DFT results

At the DFT-HSE06 level, Be2B2O5 (space group C2, no. 5) shows a theoretical band gap E_g of 7.9 eV.

At the DFT-r2SCAN level, a (111) slab of LiClO4 (lithium perchlorate) (space group Pnma, no. 62) shows a surface energy γ of 0.2 J/m².

At the DFT-HSE06 level, Sc3FeMn2ZnNa3O10 (space group Cm, no. 8) shows a theoretical smallest direct gap of 1.61 eV.

According to r2SCAN+U, Sr16Cu8O23 (space group P-1) has a total magnetic moment per atom of 0.0 μB/atom.

According to DFT-r2SCAN, Ni5Ca6LiN6 (space group P2/m, no. 10) has a bulk modulus K of 101 GPa.

At the DFT-r2SCAN level, CrB2 (chromium diboride) (space group Cmmm, no. 65) shows an E_form of -0.3 eV atom⁻¹. Experiment gives CrB2 (C32, hexagonal, P6/mmm) a formation enthalpy of -0.448 eV/atom.

According to DFT-r2SCAN, Al3InS6 (space group P3_1, no. 144) has a V/N of 23 Å³ per atom.

According to r2SCAN+rVV10, MgSO3·5H2O (space group P1) has a V/N of 8 Å³ per atom.

According to r2SCAN+U, V2HfO5 (space group P2_1/c, no. 14) (remark: the magnetic order is undecided) has a maximum local magnetic moment of 1.46 μB, a J_s of 0.00 T and an energy advantage of parallel spin alignment over the best alternative arrangement of -12 meV per magnetic atom.

At the DFT-r2SCAN level, CaCSbF (space group Immm, no. 71) shows a total magnetic moment per atom of 0.0 μB/atom.

According to DFT-r2SCAN, Co3Mn (100) (space group Fm-3m, no. 225) has a surface energy γ of 2.5 J/m².

According to DFT-PBEsol, Sn2PtCo (space group P-3m1, no. 164) has an E_form of -0.3 eV atom⁻¹.

At the DFT-r2SCAN level, InMg2C (space group Cm, no. 8) shows a V/N of 20 Å³ per atom.

According to DFT-r2SCAN, PtTi2O6 (space group P21/c) has a V/N of 11 Å³ per atom.

At the r2SCAN+DMFT on the frontier bands at 600 K level, LiNb2O5 (space group Cmcm) shows a z component of the instantaneous local moment in frontier-band DMFT of 0.70 μB.

At the DFT-HSE06 level, TcMn2O6 (space group P-31m, no. 162) shows a theoretical smallest direct gap of 2.38 eV, a density of 5.88 g/cm^3 and a formation energy with respect to competing phases of 76 meV per atom.